WHfTeS3 [Cm]
functional: rev-vdW-DF2
remark: doubtful: it includes the strain energy of another functional's geometry
energy of mixing from WHfTe4 and WHfS4 in the Cm structure: 16.13 meV/atom